Simulation summary

* PrPdHg in P-62m: DFT (r2SCAN) Re εr at 633 nm wavelength -1.4, ε″(633 nm) 16
* CaMg8Zn4 in I4/mmm: DFT (r2SCAN) bare conduction-electron plasma energy Ep 5.33 eV, unscreened plasma energy (minimum over polarisation directions) 4.90 eV, lowest plasmon energy 11.36 eV, localized surface plasmon resonance quality factor −ε1/ε2 at 633 nm 1.2, solar energy absorption of an opaque layer 20 %, daylight transmittance of a 10 nm film 19 %